Calculated properties

Crystal  Symmetry  Functional  Remark  Result
In2GaAlSb2As2  P1  MGGAC  -  hole mass (harmonic mean over directions) 0.201 m_e
Sr₂Ba₂AsSbBr₂  P2/m, No. 10  DFT (r2SCAN)  doubtful  hole mass (harmonic mean over directions) 0.695 m_e
YAl3O6  R-3  DFT (LDA)  -  hole mass (harmonic mean over directions) 1.334 m_e
Cd₃Pb₂S₃Te₂  R3m, No. 160  DFT (r2SCAN)  doubtful: the gap is so narrow that the bands may be inverted  hole mass (harmonic mean over directions) 0.333 m_e
RhAgCs₂H₆  P-3m1, No. 164  OFR2  -  hole mass (harmonic mean over directions) 1.757 m_e
Ba2TlInSb2  Cm  rev-vdW-DF2  -  hole mass (harmonic mean over directions) 0.399 m_e; energy of mixing from BaTlSb and BaInSb in the P63mc structure 1.477 meV/atom
SbAsS₃  Pmn2₁, No. 31  r²SCAN+D3(BJ)  -  hole mass (harmonic mean over directions) 1.041 m_e
Cd₂LiNaI₆  Cm, No. 8  r²SCAN+D3(BJ)  doubtful  hole mass (harmonic mean over directions) 0.741 m_e
SbRhF₆  R-3, No. 148  DFT-PBEsol  -  hole mass (harmonic mean over directions) 3.717 m_e; shear modulus (Hill average) 17.80 GPa; Young's modulus (Hill average) 38.80 GPa; elastic constant C11 33.17 GPa; elastic constant C12 -7.74 GPa
ThSrCl₆  R-3, No. 148  r²SCAN+D4  doubtful  hole mass (harmonic mean over directions) 3.611 m_e
Hg₂Pb₃Se₅  R3m, No. 160  DFT (LDA)  doubtful: the gap is so narrow that the bands may be inverted  hole mass (harmonic mean over directions) 0.485 m_e
Ga₅InP₄As₂  P3m1, No. 156  DFT (r2SCAN)  -  hole mass (harmonic mean over directions) 0.263 m_e